Computed values

According to DFT-PBEsol, randomly placed Mo atoms on Ta sites in Ta [Im-3m] (12.0 per 100 lattice sites) has a shortest Mo–Mo distance of 2.76 Å, a minimum Mo–Ta nearest-neighbor distance of 2.73 Å and a shortest Ta–Ta distance of 2.77 Å.